formula & case & method & remark & reaction energy (from the separated reactants to the adsorbed products, with the surface annealed) [eV] \\
\hline
monoclinic HfO$_2$(001) after amination to coverages of 3.8 nm⁻² bridging NH$_2$ and 3.8 nm⁻² bridging OH & reaction N-H* + RuO4 → N-RuO3(OH)* (with one of the surface's N pulled off it and onto the Ru in the product's settled form), 1.06 nm² cell & optB88-vdW//r2SCAN+rVV10 & not checked against measurements; the slab has a lower form & -0.88 \\